DFT results

TiNiCuAl (space group F$\bar{4}$3m), at 8 GPa by PET-OMAD-S (machine-learned potential) -> lowest optical phonon at the zone centre (negative if imaginary) 142.4 cm⁻¹
ScZrZn4Ga2 (space group P-6m2) by PBEsol -> lowest optical phonon at the zone centre (negative if imaginary) 93.56 cm⁻¹, resistivity from phonons at 300 K (in the basal plane) 91.50 μΩ cm, resistivity from phonons at 300 K (along c) 61.74 μΩ cm, electron-phonon coupling constant λ 0.845, electrons' mean free path at 300 K 2.306 nm
Au3NbSe4 (space group P-43m) by LDA -> lowest optical phonon at the zone centre (negative if imaginary) 26.18 cm⁻¹
YAsTe (space group P4/nmm), at 3 GPa by HSE06 -> lowest optical phonon at the zone centre (negative if imaginary) -128.8 cm⁻¹
LaZnSi (space group I4$_1$md) by PBEsol -> lowest optical phonon at the zone centre (negative if imaginary) 98.50 cm⁻¹
rhombohedral Sb$_2$Te$_3$ (space group R$\bar{3}$m), +1.2% shear strain between [1-100] and [11-20] by LDA -> lowest optical phonon at the zone centre (negative if imaginary) 51.83 cm⁻¹
ordered Al$_{0.5}$In$_{0.5}$GaS$_2$Se (space group P1) by r2SCAN -> lowest optical phonon at the zone centre (negative if imaginary) 45.51 cm⁻¹
SrZrPd2 (space group P4/mmm), -1.5% biaxial strain in the (001) plane, other dimensions held by PET-OMAD-S (machine-learned potential) -> lowest optical phonon at the zone centre (negative if imaginary) 72.38 cm⁻¹
gamma-TiAl (space group P4/mmm), -2% uniaxial strain along [001] by HISS -> lowest optical phonon at the zone centre (negative if imaginary) 296.6 cm⁻¹
ordered Hf$_{0.75}$Ti$_{0.25}$Ir (space group Imm2), -1% biaxial strain in the (100) plane by PBEsol -> lowest optical phonon at the zone centre (negative if imaginary) 67.71 cm⁻¹
Sc$_3$Hf$_2$AlRh$_6$ (space group Immm), -1.2% biaxial strain in the (010) plane by r2SCAN -> lowest optical phonon at the zone centre (negative if imaginary) 91.05 cm⁻¹
HfCuSn (space group F$\bar{4}$3m) by LDA -> lowest optical phonon at the zone centre (negative if imaginary) 167.5 cm⁻¹
anatase HfO$_2$, at 12 GPa by optB88-vdW -> lowest optical phonon at the zone centre (negative if imaginary) 114.6 cm⁻¹
Zr$_3$C$_2$ (space group P$\bar{3}$m1), +1.5% biaxial strain in the (11-20) plane, other dimensions held by PET-MAD-S 1.6 (machine-learned potential) -> lowest optical phonon at the zone centre (negative if imaginary) 114.2 cm⁻¹
LaAgPt$_2$Zn$_2$ (space group Cccm) by PET-OMAD-S (machine-learned potential) -> lowest optical phonon at the zone centre (negative if imaginary) -43.88 cm⁻¹
AgSn2 (space group I4/mcm) by HSE06 -> lowest optical phonon at the zone centre (negative if imaginary) 34.49 cm⁻¹